* an isolated pair of neutral Sc and Mn atoms, lowest electronic state found, head-on collision, by centre-of-mass energy: scalar-relativistic ωB97M-V (remark: not checked against measurements) minimum interatomic separation R_min in a collision at 3000 eV 0.3339 Å
* isolated neutral Te–Lu atom pair, lowest electronic state found, head-on collision, by centre-of-mass energy: scalar-relativistic r2SCAN (remark: not checked against measurements) minimum interatomic separation R_min in a collision at 1 eV 2.021 Å, minimum interatomic separation R_min in a collision at 3 eV 1.948 Å, minimum interatomic separation R_min in a collision at 10 eV 1.785 Å, minimum interatomic separation R_min in a collision at 30 eV 1.549 Å, minimum interatomic separation R_min in a collision at 100 eV 1.250 Å, minimum interatomic separation R_min in a collision at 300 eV 0.986 Å
* an isolated pair of neutral W and Hg atoms, lowest electronic state found, head-on collision, by centre-of-mass energy: scalar-relativistic Hartree-Fock (remark: not checked against measurements; lacks spin-orbit coupling, which matters here) minimum interatomic separation R_min in a collision at 1 eV 2.485 Å, minimum interatomic separation R_min in a collision at 3 eV 2.216 Å, minimum interatomic separation R_min in a collision at 10 eV 1.900 Å, minimum interatomic separation R_min in a collision at 30 eV 1.596 Å, minimum interatomic separation R_min in a collision at 100 eV 1.276 Å
* isolated neutral Te–Os atom pair, lowest electronic state found, head-on collision, by centre-of-mass energy: scalar-relativistic ωB97M-V (remark: not checked against measurements) minimum interatomic separation R_min in a collision at 300 eV 1.010 Å, minimum interatomic separation R_min in a collision at 1000 eV 0.756 Å, minimum interatomic separation R_min in a collision at 3000 eV 0.557 Å
* isolated neutral Ga–Ru atom pair, lowest electronic state found, head-on collision, by centre-of-mass energy: scalar-relativistic LDA (remark: not checked against measurements) minimum interatomic separation R_min in a collision at 1000 eV 0.614 Å, minimum interatomic separation R_min in a collision at 3000 eV 0.4427 Å
* an isolated pair of neutral He and Ne atoms, lowest electronic state found, head-on collision, by centre-of-mass energy: scalar-relativistic PBE0 (remark: the same calculation in r2SCAN missed its lab check on noble gases' repulsion below 80 eV) minimum interatomic separation R_min in a collision at 1000 eV 0.139 Å, minimum interatomic separation R_min in a collision at 3000 eV 0.0653 Å
* isolated neutral H–K atom pair, lowest electronic state found, head-on collision, by centre-of-mass energy: scalar-relativistic LDA (remark: not checked against measurements) minimum interatomic separation R_min in a collision at 1000 eV 0.1303 Å, minimum interatomic separation R_min in a collision at 3000 eV 0.0615 Å
* an isolated pair of neutral Ca and Cs atoms, lowest electronic state found, head-on collision, by centre-of-mass energy: scalar-relativistic LDA (remark: not checked against measurements) minimum interatomic separation R_min in a collision at 1000 eV 0.609 Å, minimum interatomic separation R_min in a collision at 3000 eV 0.4198 Å
* isolated neutral S–Zr atom pair, lowest electronic state found, head-on collision, by centre-of-mass energy: scalar-relativistic CCSD(T) (remark: not checked against measurements) minimum interatomic separation R_min in a collision at 1 eV 1.668 Å, minimum interatomic separation R_min in a collision at 3 eV 1.620 Å, minimum interatomic separation R_min in a collision at 10 eV 1.498 Å, minimum interatomic separation R_min in a collision at 30 eV 1.307 Å, minimum interatomic separation R_min in a collision at 300 eV 0.783 Å, minimum interatomic separation R_min in a collision at 1000 eV 0.533 Å
* isolated neutral B–Sr atom pair, lowest electronic state found, head-on collision, by centre-of-mass energy: scalar-relativistic Hartree-Fock (remark: not checked against measurements) minimum interatomic separation R_min in a collision at 1 eV 2.001 Å, minimum interatomic separation R_min in a collision at 3 eV 1.791 Å, minimum interatomic separation R_min in a collision at 10 eV 1.429 Å, minimum interatomic separation R_min in a collision at 30 eV 1.106 Å, minimum interatomic separation R_min in a collision at 100 eV 0.823 Å, minimum interatomic separation R_min in a collision at 300 eV 0.578 Å
* isolated neutral Ne–Sb atom pair, lowest electronic state found, head-on collision, by centre-of-mass energy: scalar-relativistic CCSD(T) (remark: not checked against measurements) minimum interatomic separation R_min in a collision at 1000 eV 0.500 Å, minimum interatomic separation R_min in a collision at 3000 eV 0.331 Å
* isolated neutral Si–Au atom pair, lowest electronic state found, head-on collision, by centre-of-mass energy: scalar-relativistic MP2 (remark: not checked against measurements) minimum interatomic separation R_min in a collision at 1000 eV 0.578 Å
* isolated neutral Ti–Zn atom pair, lowest electronic state found, head-on collision, by centre-of-mass energy: scalar-relativistic Hartree-Fock (remark: not checked against measurements) minimum interatomic separation R_min in a collision at 3 eV 2.041 Å, minimum interatomic separation R_min in a collision at 10 eV 1.612 Å, minimum interatomic separation R_min in a collision at 30 eV 1.282 Å, minimum interatomic separation R_min in a collision at 100 eV 0.974 Å, minimum interatomic separation R_min in a collision at 300 eV 0.729 Å, minimum interatomic separation R_min in a collision at 1000 eV 0.521 Å
* isolated neutral Ni–W atom pair, lowest electronic state found, head-on collision, by centre-of-mass energy: scalar-relativistic CCSD(T) (remark: not checked against measurements; lacks spin-orbit coupling, which matters here) minimum interatomic separation R_min in a collision at 10 eV 1.474 Å
* isolated neutral Ga–Lu atom pair, lowest electronic state found, head-on collision, by centre-of-mass energy: scalar-relativistic LDA (remark: not checked against measurements) minimum interatomic separation R_min in a collision at 1 eV 1.984 Å, minimum interatomic separation R_min in a collision at 3 eV 1.865 Å, minimum interatomic separation R_min in a collision at 10 eV 1.633 Å, minimum interatomic separation R_min in a collision at 30 eV 1.378 Å, minimum interatomic separation R_min in a collision at 100 eV 1.105 Å, minimum interatomic separation R_min in a collision at 300 eV 0.872 Å
* isolated neutral Cs–Au atom pair, lowest electronic state found, head-on collision, by centre-of-mass energy: scalar-relativistic LDA (remark: not checked against measurements) minimum interatomic separation R_min in a collision at 1 eV 2.048 Å, minimum interatomic separation R_min in a collision at 3 eV 1.957 Å, minimum interatomic separation R_min in a collision at 10 eV 1.775 Å, minimum interatomic separation R_min in a collision at 30 eV 1.551 Å, minimum interatomic separation R_min in a collision at 100 eV 1.278 Å, minimum interatomic separation R_min in a collision at 300 eV 1.034 Å
* isolated neutral C–V atom pair, lowest electronic state found, head-on collision, by centre-of-mass energy: scalar-relativistic PBE0 (remark: not checked against measurements) minimum interatomic separation R_min in a collision at 1000 eV 0.3284 Å, minimum interatomic separation R_min in a collision at 3000 eV 0.201 Å
* an isolated pair of neutral Y and Ir atoms, lowest electronic state found, head-on collision, by centre-of-mass energy: scalar-relativistic ωB97M-V (remark: not checked against measurements) minimum interatomic separation R_min in a collision at 300 eV 0.946 Å, minimum interatomic separation R_min in a collision at 1000 eV 0.711 Å, minimum interatomic separation R_min in a collision at 3000 eV 0.522 Å
* isolated neutral Ge–Hg atom pair, lowest electronic state found, head-on collision, by centre-of-mass energy: scalar-relativistic ωB97M-V (remark: not checked against measurements) minimum interatomic separation R_min in a collision at 1000 eV 0.683 Å, minimum interatomic separation R_min in a collision at 3000 eV 0.504 Å
* isolated neutral Cr–Tc atom pair, lowest electronic state found, head-on collision, by centre-of-mass energy: scalar-relativistic MP2 (remark: not checked against measurements; less sure, as one determinant describes the pair poorly; far from CCSD(T), as second order isn't enough) minimum interatomic separation R_min in a collision at 1 eV 1.710 Å, minimum interatomic separation R_min in a collision at 3 eV 1.355 Å
* an isolated pair of neutral Be and Bi atoms, lowest electronic state found, head-on collision, by centre-of-mass energy: scalar-relativistic ωB97M-V (remark: not checked against measurements; lacks spin-orbit coupling, which matters here) minimum interatomic separation R_min in a collision at 1 eV 1.839 Å, minimum interatomic separation R_min in a collision at 3 eV 1.683 Å, minimum interatomic separation R_min in a collision at 10 eV 1.435 Å, minimum interatomic separation R_min in a collision at 30 eV 1.149 Å, minimum interatomic separation R_min in a collision at 100 eV 0.857 Å
* isolated neutral Sc–Zn atom pair, lowest electronic state found, head-on collision, by centre-of-mass energy: scalar-relativistic ωB97M-V (remark: not checked against measurements) minimum interatomic separation R_min in a collision at 1 eV 2.330 Å, minimum interatomic separation R_min in a collision at 3 eV 1.937 Å, minimum interatomic separation R_min in a collision at 10 eV 1.569 Å, minimum interatomic separation R_min in a collision at 30 eV 1.262 Å, minimum interatomic separation R_min in a collision at 100 eV 0.968 Å, minimum interatomic separation R_min in a collision at 300 eV 0.725 Å
* isolated neutral P–Os atom pair, lowest electronic state found, head-on collision, by centre-of-mass energy: scalar-relativistic MP2 (remark: not checked against measurements; lacks spin-orbit coupling, which matters here) minimum interatomic separation R_min in a collision at 1 eV 1.597 Å, minimum interatomic separation R_min in a collision at 3 eV 1.550 Å, minimum interatomic separation R_min in a collision at 10 eV 1.445 Å, minimum interatomic separation R_min in a collision at 30 eV 1.275 Å, minimum interatomic separation R_min in a collision at 100 eV 1.037 Å, minimum interatomic separation R_min in a collision at 300 eV 0.811 Å
* isolated neutral Ir–Hg atom pair, lowest electronic state found, head-on collision, by centre-of-mass energy: scalar-relativistic ωB97M-V (remark: not checked against measurements; lacks spin-orbit coupling, which matters here) minimum interatomic separation R_min in a collision at 1 eV 2.205 Å, minimum interatomic separation R_min in a collision at 3 eV 2.043 Å, minimum interatomic separation R_min in a collision at 10 eV 1.817 Å, minimum interatomic separation R_min in a collision at 30 eV 1.569 Å, minimum interatomic separation R_min in a collision at 100 eV 1.285 Å